First-principles data

Calculations on D03 Fe3Ga (Fm-3m) with RPBE yield a near-Fermi-level density of states (DOS, window half-width ≈ 0.2 eV) of 0.866 states/eV per atom, an avg. Fermi velocity v_F of 2.746 10⁵ m/s, a spin polarization around the Fermi energy of -44.72 % and a highest spin magnetic moment among all atomic sites of 2.438 Bohr magnetons. Experiment gives it an ordered moment of 1.5 μB (for Fe, 298 K, site A).
With r2SCAN meta-GGA, we obtain for Rh (3 GPa) a near-Fermi-level density of states (DOS, window half-width ≈ 0.2 eV) of 1.184 states/eV per atom and an avg. Fermi velocity v_F of 6.631 10⁵ m/s.
Calculations on trigonal VSn2Se6 (P-3m1) with r2SCAN+rVV10 yield a near-Fermi-level density of states (DOS, window half-width ≈ 0.2 eV) of 0.334 states/eV per atom, a spin polarization around the Fermi energy of 69.29 % and a highest spin magnetic moment among all atomic sites of 1.658 Bohr magnetons.
Calculations on O3-NaTiO2 (R-3m) (on the lattice of CuTiO2) with r2SCAN+rVV10 yield a near-Fermi-level density of states (DOS, window half-width ≈ 0.2 eV) of 0.666 states/eV per atom and an avg. Fermi velocity v_F of 2.283 10⁵ m/s.
Calculations on SbAlNP (P3m1) with r2SCAN+D3(BJ) (remark: doubtful) yield a near-Fermi-level density of states (DOS, window half-width ≈ 0.2 eV) of 0.048 states/eV per atom.
With GGA-PBE, we obtain for orthorhombic HfTiC2 (Pmmn) a near-Fermi-level density of states (DOS, window half-width ≈ 0.2 eV) of 0.149 states/eV per atom.
With PW91, we obtain for hexagonal NbC (P-6m2) (cell parameters taken from NbN) a near-Fermi-level density of states (DOS, window half-width ≈ 0.2 eV) of 0.741 states/eV per atom and an avg. Fermi velocity v_F of 3.992 10⁵ m/s.
Calculations on NbWV2Si4 (Pmm2) with rev-vdW-DF2 yield a near-Fermi-level density of states (DOS, window half-width ≈ 0.2 eV) of 0.569 states/eV per atom.
With revPBE, we obtain for rhombohedral Al2PAs (R-3m) (biaxially strained by +2% in the (0001) plane, cell otherwise fixed) a near-Fermi-level density of states (DOS, window half-width ≈ 0.2 eV) of 0.378 states/eV per atom, an avg. Fermi velocity v_F of 6.631 10⁵ m/s, a strain energy E_s of 9.230 meV atom⁻¹ and a direction-averaged in-plane stress σ_ip (positive for tension) of 3.704 GPa.
With MS2, we obtain for AuAg2AsS4 (P-42m) (remark: doubtful) a near-Fermi-level density of states (DOS, window half-width ≈ 0.2 eV) of 0.198 states/eV per atom.
Calculations on MgSn2ZnO4 (Pmmm) with r2SCAN+rVV10 yield a near-Fermi-level density of states (DOS, window half-width ≈ 0.2 eV) of 0.265 states/eV per atom.
With vdW-DF-C09, we obtain for orthorhombic IrAgCuIn (Pmmm) (under biaxial strain of -0.75% in the (001) plane) a near-Fermi-level density of states (DOS, window half-width ≈ 0.2 eV) of 0.268 states/eV per atom, an avg. Fermi velocity v_F of 6.927 10⁵ m/s, a strain energy E_s of 1.293 meV atom⁻¹ and a direction-averaged in-plane stress σ_ip (positive for tension) of -2.007 GPa.
With GGA-PBE, we obtain for hexagonal Cr4GaAlC2 (P-6m2) a near-Fermi-level density of states (DOS, window half-width ≈ 0.2 eV) of 0.843 states/eV per atom.
With AM05, we obtain for CuAu-type PtNi (16 GPa) a near-Fermi-level density of states (DOS, window half-width ≈ 0.2 eV) of 1.756 states/eV per atom.
With GGA-PBE, we obtain for monoclinic HfZrSi3 (Cc) a near-Fermi-level density of states (DOS, window half-width ≈ 0.2 eV) of 0.475 states/eV per atom.
Calculations on trigonal Co2NiSi6 (P-3m1) (under biaxial strain of -1.2% in the (0001) plane) with GGA-PBE yield a near-Fermi-level density of states (DOS, window half-width ≈ 0.2 eV) of 0.245 states/eV per atom and a direction-averaged in-plane stress σ_ip (positive for tension) of -3.965 GPa.
With TPSS, we obtain for hexagonal YNbSe4 (P-6m2) a near-Fermi-level density of states (DOS, window half-width ≈ 0.2 eV) of 1.127 states/eV per atom.
With optB88-vdW, we obtain for Rb2Sn2O5 (P4/mmm) a near-Fermi-level density of states (DOS, window half-width ≈ 0.2 eV) of 0.152 states/eV per atom, a VRH shear modulus G of 31.08 GPa, a VRH Young's modulus of 81.65 GPa, an elastic tensor component C11 of 128.6 GPa, an elastic tensor component C12 of 107.8 GPa and an elastic tensor component C13 of 35.27 GPa.
Calculations on hexagonal Ti3Hf (P6_3/mmc) (cell parameters taken from Ti3Al) with revPBE yield a near-Fermi-level density of states (DOS, window half-width ≈ 0.2 eV) of 0.973 states/eV per atom.
With GGA-PBE, we obtain for MnP-type NiSi (under biaxial strain of +2% in the (001) plane) a near-Fermi-level density of states (DOS, window half-width ≈ 0.2 eV) of 0.262 states/eV per atom, a strain energy E_s of 9.058 meV atom⁻¹ and a direction-averaged in-plane stress σ_ip (positive for tension) of 5.625 GPa.
Calculations on VCrN2 (P63/mmc) with AM05 (remark: doubtful) yield a near-Fermi-level density of states (DOS, window half-width ≈ 0.2 eV) of 0.434 states/eV per atom.
With GGA-PBEsol, we obtain for hexagonal Zr4InAlC2 (P-6m2) a near-Fermi-level density of states (DOS, window half-width ≈ 0.2 eV) of 0.316 states/eV per atom.
With GGA-PBE, we obtain for fcc YH3 (under biaxial strain of -1.2% in the (001) plane) a near-Fermi-level density of states (DOS, window half-width ≈ 0.2 eV) of 0.071 states/eV per atom.
Calculations on B2 TiOs with r2SCAN meta-GGA yield a near-Fermi-level density of states (DOS, window half-width ≈ 0.2 eV) of 0.169 states/eV per atom, an avg. Fermi velocity v_F of 7.251 10⁵ m/s, a VRH shear modulus G of 145.8 GPa, a VRH Young's modulus of 370.2 GPa, an elastic tensor component C11 of 508.4 GPa and an elastic tensor component C12 of 147.8 GPa.
With optB88-vdW, we obtain for ReSSe (P-6m2) a near-Fermi-level density of states (DOS, window half-width ≈ 0.2 eV) of 0.825 states/eV per atom.
Calculations on tetragonal CoNiTaSi (P4mm) with DFT-LDA yield a near-Fermi-level density of states (DOS, window half-width ≈ 0.2 eV) of 0.672 states/eV per atom and an avg. Fermi velocity v_F of 2.484 10⁵ m/s.
Calculations on cubic Li3Hg (Fm-3m) (under biaxial strain of +1.6% in the (110) plane) with GGA-PBEsol yield a near-Fermi-level density of states (DOS, window half-width ≈ 0.2 eV) of 0.418 states/eV per atom, an avg. Fermi velocity v_F of 7.916 10⁵ m/s, a strain energy E_s of 1.130 meV atom⁻¹ and a direction-averaged in-plane stress σ_ip (positive for tension) of 0.765 GPa.
With GGA-PBE, we obtain for rhombohedral HfZr2Ti2N5 (R3m) (under biaxial strain of -1.5% in the (0001) plane) a near-Fermi-level density of states (DOS, window half-width ≈ 0.2 eV) of 0.350 states/eV per atom.
With GGA-PBE, we obtain for tetragonal NbRu2Co (P4/mmm) a near-Fermi-level density of states (DOS, window half-width ≈ 0.2 eV) of 1.156 states/eV per atom, an avg. Fermi velocity v_F of 3.683 10⁵ m/s, a VRH shear modulus G of 120.7 GPa, a VRH Young's modulus of 313.0 GPa, an elastic tensor component C11 of 357.7 GPa and an elastic tensor component C12 of 200.3 GPa.
With GGA-PBEsol, we obtain for hexagonal SiGe (P6_3/mmc) (remark: doubtful) a near-Fermi-level density of states (DOS, window half-width ≈ 0.2 eV) of 0.344 states/eV per atom.
With LDA (VWN), we obtain for rhombohedral La2RuAlO6 (R-3) (uniaxial [0001] strain of -1%) a near-Fermi-level density of states (DOS, window half-width ≈ 0.2 eV) of 0.475 states/eV per atom, a spin polarization around the Fermi energy of -75.59 % and a highest spin magnetic moment among all atomic sites of 0.596 Bohr magnetons.
With GGA-PBEsol, we obtain for orthorhombic Zr3NbN4 (Cmmm) ([001], [010] shear strain component = +2.25%) a near-Fermi-level density of states (DOS, window half-width ≈ 0.2 eV) of 0.375 states/eV per atom, a strain energy E_s of 2.216 meV atom⁻¹ and a shearing stress (τ) of 2.768 GPa.